HSE06 predicts that O vacancy in the vicinity of the a-SiO2/a-Al2O3 interface (5.9 Å into the amorphous SiO2 from interface 2, at a site bonded to 2 Si) (remark: one site in one model; not converged with the cell's size; this method missed its lab check) has a defect level (+2/0) above EV of a-Al2O3 of 1.85 eV, a thermodynamic transition level (+2/0), energy below the conduction band minimum of amorphous Al2O3 of 3.59 eV, a defect level (+2/0) above EV of a-SiO2 of 2.34 eV and a thermodynamic transition level (+2/0), energy below the conduction band minimum of amorphous SiO2 of 5.13 eV.